formula & symmetry & case & functional & result \\
\hline
C22H12O2 & P1 & - & r²SCAN0 & calculated smallest direct gap 2.722 eV \\
Zr2NbReS8 & Imm2 & +1.5% uniaxial strain along [001] & GFN1-xTB (tight binding) & calculated smallest direct gap 0.246 eV \\
Tl2H4AsPO8 & C2 & on the lattice of Cs2H4AsPO8 & r2SCAN meta-GGA & calculated smallest direct gap 4.891 eV \\
HfZrO4 & Cmmm & +1.5% shear strain between [100] and [001] & SCAN0 & calculated smallest direct gap 6.417 eV \\
MnZrO3 & R3c & +1.5% biaxial strain in the (0001) plane & HSE06 hybrid DFT & calculated smallest direct gap 4.466 eV; largest atomic spin magnetic moment 4.541 μB \\
CsAuC2 & P4_2/mmc & - & GW (G0W0 from r²SCAN) & calculated smallest direct gap 3.481 eV \\
H2CdF4 & C2/m & at 7.5 GPa & DFT-LDA & calculated smallest direct gap 5.020 eV \\
Cd6SnS3Se4 & Cm & on the lattice of Pb6SnS3Se4 & DFT (PBEsol) & calculated smallest direct gap 0.998 eV \\